electron-impact cracking of HfF$_2$Cl gas to HfFCl⁺ + F + 2e⁻ by ωB97M-V//ωB97X-D3(BJ) (remark: not checked against measurements) -> thermodynamic energy threshold E$_{thr}$ at 0 K 14.33 eV
RuF(g) + e⁻ → Ru(g) + F⁻(g) by B2GP-PLYP-D3(BJ)//ωB97X-D3(BJ) (remark: not checked against measurements; includes a large, rough spin-orbit shift; an atom's spin-orbit lowering may be too small) -> thermodynamic energy threshold E$_{thr}$ at 0 K 0.91 eV
BaF2 (Fm-3m), cleavage on the (110) plane, fluorite-type structure, cut between atomic planes 2.19 Å apart, with Ba and F outermost on both sides by DFT-r2SCAN -> rigid decohesion energy at an opening of 1.05 Å 0.639 J m-2, rigid decohesion energy at an opening of 1.4 Å 0.810 J m-2, rigid decohesion energy at an opening of 1.9 Å 0.964 J m-2, rigid decohesion energy at an opening of 2.6 Å 1.071 J m-2, rigid decohesion energy at an opening of 3.6 Å 1.127 J m-2, rigid separation energy in the large-separation limit 1.152 J m-2
Hf$_{0.5}$Zr$_{0.5}$O$_2$ in the tetragonal P42/nmc structure with Zn replacing 3.12% of the cations, charge-balanced by vacancies on 1.56% of the O sites, coherent with the (001) plane of the polar phase at +2% biaxial strain, in its own most stable orientation, one SQS supercell (Zr$_{16}$Hf$_{15}$ZnO$_{63}$) by r2SCAN+rVV10 (remark: the tetragonal cell is distorted, and is tetragonal only on average) -> cell volume divided by the number of cation sites 34.54 Å^3, σ$_∥$ (mean in-plane stress, tensile positive) 6.8 GPa
interface model of orthorhombic Hf$_{0.5}$Zr$_{0.5}$O$_2$(100) on a-Al$_2$O$_3$, Hf atom (bonded to 6 O at 1.97 to 2.44 Å; 1.3 Å into the orthorhombic Hf0.5Zr0.5O2 from the interface) in a stack by r2SCAN ΔSCF on HSE06 geometries (remark: atoms' shifts narrowly missed their lab check; one small model of the interface; the alloy is an ordered stand-in; the frozen core made Hf's shifts 21% too large in test molecules) -> Hf 4f core-level shift relative to the mean binding energy inside orthorhombic Hf$_{0.5}$Zr$_{0.5}$O$_2$ -0.13 eV
a free-standing (01-12) film of 8 cation layers cut from α (corundum, R-3c) Al2O3, indexed on a 4.8 × 4.8 × 13.0 Å cell, with 1 H2O taken up on each face per 24 Å² cell by r2SCAN+rVV10 (remark: not checked against measurements) -> longitudinal surface stress along the 4.75 Å edge of the surface cell (negative if compressive) 1.57 N/m, surface stress perpendicular to the 4.75 Å cell edge (tensile positive) 1.78 N/m, magnitude of the surface shear stress along the 4.75 Å cell edge 0.77 N/m
surface step CHCHCHCHC(ads) → CHCHCHCH(ads) + C(ads) on C54-phase TiSi$_2$(111) with Si termination by optB88-vdW//rev-vdW-DF2 (remark: not checked against measurements; the surface itself rearranges) -> reaction energy with each species adsorbed separately 0.24 eV
La-doped polar orthorhombic HfO$_2$ (Pca2₁) with La on 6.25% of cation sites and charge-compensating vacancies on 1.56% of O sites, film orientation (111), biaxial strain -3%, alloy model: one Hf$_{30}$La$_2$O$_{63}$ SQS, domain state: single, tensor axes: 1 = long axis, 3 = P direction from the fluorite reference by DFT-PBEsol (remark: not checked against measurements) -> elastic stiffness coefficient c44 (Voigt notation) 81 GPa, elastic stiffness coefficient c55 (Voigt notation) 75 GPa, elastic stiffness coefficient c66 (Voigt notation) 111 GPa
wurtzite gallium nitride (No. 186), Ni-on-Ga substitution ($\mathrm{Ni_{Ga}}$), charge 0, spin 3/2, about C3v symmetry, nucleus: N with 4 Ga at 1.95 to 1.96 Å, 4.9 Å from the atom with the most spin, mean of 6 alike by DFT-HSE06 -> principal component of A(¹⁴N) with the smallest absolute value 0.42 MHz, principal component of A(¹⁴N) with the second-largest magnitude 0.42 MHz, ¹⁴N HFC tensor principal value of greatest magnitude 1.10 MHz, part of the ¹⁴N hyperfine constant a$_{iso}$ due to core-electron spin polarization -0.18 MHz
gas-phase dissociative ionization e⁻ + GaMe(NH3) → GaMe + NH3⁺ + 2 e⁻ by PBE0-D3(BJ)//ωB97X-D3(BJ) (remark: not checked against measurements) -> thermodynamic energy threshold E$_{thr}$ at 0 K 10.35 eV
WO$_2$Cl$_2$ on W(110) by rev-vdW-DF2 (remark: a pose with a barely broken bond is lower; some starts fell apart, so it may be short-lived) -> shortest W(adsorbate)–W(surface) bond length 2.44 Å, shortest Cl–W bond length between adsorbate and surface 2.57 Å, shortest O–W bond length between adsorbate and surface 1.98 Å, longest W–Cl bond in the adsorbed species 2.77 Å, longest W–O bond in the adsorbed species 1.87 Å
BH$_2$F on Rh(111) by rev-vdW-DF2 (remark: this method missed its lab check; some starts fell apart, so it may be short-lived) -> E$_{ad}$ (negative = bound) -0.10 eV, formation energy relative to BH$_3$(g), HF(g) and H$_2$(g) -1.52 eV